Calculated properties

| Formula | Symmetry | Functional | Result |
|---|---|---|---|
| V2WMn | #123 | r2SCAN | imaginary part of the interband dielectric function at 3 eV 23; imaginary part of the interband dielectric function at 5 eV 14 |
| SrRhPtSn2 | #129 | r2SCAN | imaginary part of the interband dielectric function at 3 eV 6.0; imaginary part of the interband dielectric function at 5 eV 6.4 |
| Au3Al | #12 | r2SCAN | imaginary part of the interband dielectric function at 3 eV 9.9; imaginary part of the interband dielectric function at 5 eV 4.6 |
| Heusler Fe2TiSn | #225 | r2SCAN | imaginary part of the interband dielectric function at 3 eV 18; imaginary part of the interband dielectric function at 5 eV 11 |
| NbPt6Cu | #123 | r2SCAN | imaginary part of the interband dielectric function at 0.5 eV 30; imaginary part of the interband dielectric function at 0.75 eV 42; imaginary part of the interband dielectric function at 1 eV 61; imaginary part of the interband dielectric function at 1.25 eV 50; imaginary part of the interband dielectric function at 1.5 eV 39; imaginary part of the interband dielectric function at 2 eV 49 |
| Cs2TlCu2Cl6 | C2/m | r²SCAN+U+rVV10 | imaginary part of the interband dielectric function at 3 eV 0.37; imaginary part of the interband dielectric function at 5 eV 1.8 |
| Ca2PdPt | Fm-3m | r2SCAN | imaginary part of the interband dielectric function at 0.5 eV 33; imaginary part of the interband dielectric function at 0.75 eV 48; imaginary part of the interband dielectric function at 1 eV 74; imaginary part of the interband dielectric function at 1.25 eV 52; imaginary part of the interband dielectric function at 1.5 eV 27; imaginary part of the interband dielectric function at 2 eV 11 |
| BaSr2SiO | #123 | r²SCAN+rVV10 | imaginary part of the interband dielectric function at 3 eV 10; imaginary part of the interband dielectric function at 5 eV 4.5 |
| Ag6AuSb | #2 | r2SCAN | imaginary part of the interband dielectric function at 0.5 eV 66; imaginary part of the interband dielectric function at 0.75 eV 50; imaginary part of the interband dielectric function at 1 eV 34; imaginary part of the interband dielectric function at 1.25 eV 34; imaginary part of the interband dielectric function at 1.5 eV 35; imaginary part of the interband dielectric function at 2 eV 18 |
| La2Rh3AuAs4 | #115 | r2SCAN | imaginary part of the interband dielectric function at 3 eV 12; imaginary part of the interband dielectric function at 5 eV 8.5 |
| NbFeRh6 | #123 | r2SCAN | imaginary part of the interband dielectric function at 3 eV 26; imaginary part of the interband dielectric function at 5 eV 6.4 |
| Sc4IrCu2Ga | R-3m | r2SCAN | imaginary part of the interband dielectric function at 0.5 eV 74; imaginary part of the interband dielectric function at 0.75 eV 44; imaginary part of the interband dielectric function at 1 eV 25; imaginary part of the interband dielectric function at 1.25 eV 15; imaginary part of the interband dielectric function at 1.5 eV 14; imaginary part of the interband dielectric function at 2 eV 12 |
| Y2NiPt4Al3 | P-4m2 | r2SCAN | imaginary part of the interband dielectric function at 3 eV 7.5; imaginary part of the interband dielectric function at 5 eV 7.7 |
| BaRhAgSn2 | #119 | r2SCAN | imaginary part of the interband dielectric function at 3 eV 9.7; imaginary part of the interband dielectric function at 5 eV 7.5 |
| Ba2Pt3Si5 | #72 | r2SCAN | imaginary part of the interband dielectric function at 0.5 eV 94; imaginary part of the interband dielectric function at 0.75 eV 53; imaginary part of the interband dielectric function at 1 eV 35; imaginary part of the interband dielectric function at 1.25 eV 24; imaginary part of the interband dielectric function at 1.5 eV 16; imaginary part of the interband dielectric function at 2 eV 14 |
| Mg2Ir12P7 | #174 | r2SCAN | imaginary part of the interband dielectric function at 3 eV 18; imaginary part of the interband dielectric function at 5 eV 11 |
| TaFeIrZn | #216 | r2SCAN | imaginary part of the interband dielectric function at 3 eV 20; imaginary part of the interband dielectric function at 5 eV 11 |
| Y6Ag5 | Immm | r2SCAN | imaginary part of the interband dielectric function at 0.5 eV 102; imaginary part of the interband dielectric function at 0.75 eV 52; imaginary part of the interband dielectric function at 1 eV 27; imaginary part of the interband dielectric function at 1.25 eV 16; imaginary part of the interband dielectric function at 1.5 eV 10; imaginary part of the interband dielectric function at 2 eV 8.1 |
| Li7Ge2 | #65 | r2SCAN | imaginary part of the interband dielectric function at 3 eV 12; imaginary part of the interband dielectric function at 5 eV 5.8 |
| BaMg2Tl2 | #139 | r2SCAN | imaginary part of the interband dielectric function at 0.5 eV 30; imaginary part of the interband dielectric function at 0.75 eV 24; imaginary part of the interband dielectric function at 1 eV 19; imaginary part of the interband dielectric function at 1.25 eV 19; imaginary part of the interband dielectric function at 1.5 eV 28; imaginary part of the interband dielectric function at 2 eV 17 |
| CaHg3 | #194 | r2SCAN | imaginary part of the interband dielectric function at 0.5 eV 97; imaginary part of the interband dielectric function at 0.75 eV 36; imaginary part of the interband dielectric function at 1 eV 20; imaginary part of the interband dielectric function at 1.25 eV 16; imaginary part of the interband dielectric function at 1.5 eV 12; imaginary part of the interband dielectric function at 2 eV 19 |
| BaMg4Ag2Au | R-3m | r2SCAN | imaginary part of the interband dielectric function at 0.5 eV 71; imaginary part of the interband dielectric function at 0.75 eV 58; imaginary part of the interband dielectric function at 1 eV 29; imaginary part of the interband dielectric function at 1.25 eV 25; imaginary part of the interband dielectric function at 1.5 eV 24; imaginary part of the interband dielectric function at 2 eV 16 |
| HfTi3N4 | #221 | r2SCAN | imaginary part of the interband dielectric function at 3 eV 1.6; imaginary part of the interband dielectric function at 5 eV 6.4 |
| Sr2Pd3Bi | R-3m | r2SCAN | imaginary part of the interband dielectric function at 0.5 eV 54; imaginary part of the interband dielectric function at 0.75 eV 41; imaginary part of the interband dielectric function at 1 eV 44; imaginary part of the interband dielectric function at 1.25 eV 25; imaginary part of the interband dielectric function at 1.5 eV 15; imaginary part of the interband dielectric function at 2 eV 13 |
| SrRhSb | #62 | r2SCAN | imaginary part of the interband dielectric function at 0.5 eV 62; imaginary part of the interband dielectric function at 0.75 eV 39; imaginary part of the interband dielectric function at 1 eV 26; imaginary part of the interband dielectric function at 1.25 eV 14; imaginary part of the interband dielectric function at 1.5 eV 8.6; imaginary part of the interband dielectric function at 2 eV 6.6 |
| Zr5SnP2 | #140 | r2SCAN | imaginary part of the interband dielectric function at 0.5 eV 56; imaginary part of the interband dielectric function at 0.75 eV 47; imaginary part of the interband dielectric function at 1 eV 37; imaginary part of the interband dielectric function at 1.25 eV 28; imaginary part of the interband dielectric function at 1.5 eV 23; imaginary part of the interband dielectric function at 2 eV 16 |
| Ti2VB4 | Immm | r2SCAN | imaginary part of the interband dielectric function at 0.5 eV 40; imaginary part of the interband dielectric function at 0.75 eV 39; imaginary part of the interband dielectric function at 1 eV 36; imaginary part of the interband dielectric function at 1.25 eV 31; imaginary part of the interband dielectric function at 1.5 eV 25; imaginary part of the interband dielectric function at 2 eV 19 |
| NbVCo2 | #123 | r2SCAN | imaginary part of the interband dielectric function at 0.5 eV 61; imaginary part of the interband dielectric function at 0.75 eV 35; imaginary part of the interband dielectric function at 1 eV 25; imaginary part of the interband dielectric function at 1.25 eV 21; imaginary part of the interband dielectric function at 1.5 eV 22; imaginary part of the interband dielectric function at 2 eV 24 |
| CaLaCuSi3 | #69 | r2SCAN | imaginary part of the interband dielectric function at 3 eV 14; imaginary part of the interband dielectric function at 5 eV 8.3 |
| Ag2InSiTe4 | #42 | r²SCAN+rVV10 | imaginary part of the interband dielectric function at 0.5 eV 0.03; imaginary part of the interband dielectric function at 0.75 eV 0.65; imaginary part of the interband dielectric function at 1 eV 1.4; imaginary part of the interband dielectric function at 1.25 eV 2.8; imaginary part of the interband dielectric function at 1.5 eV 4.1; imaginary part of the interband dielectric function at 2 eV 3.7 |
| Ti4GaC2 | #63 | r2SCAN | imaginary part of the interband dielectric function at 3 eV 15; imaginary part of the interband dielectric function at 5 eV 10 |
| Nb2Si | I4/mcm | r2SCAN | imaginary part of the interband dielectric function at 0.5 eV 75; imaginary part of the interband dielectric function at 0.75 eV 45; imaginary part of the interband dielectric function at 1 eV 32; imaginary part of the interband dielectric function at 1.25 eV 30; imaginary part of the interband dielectric function at 1.5 eV 27; imaginary part of the interband dielectric function at 2 eV 27 |